First-principles data

[SCAN+rVV10] Y6Ag4AlGa [I4/mmm, No. 139] (remark: doubtful: it includes the strain energy of another functional's geometry): energy of mixing from Y3Ag2Al and Y3Ag2Ga in the P4/mmm structure = 4.127 meV/atom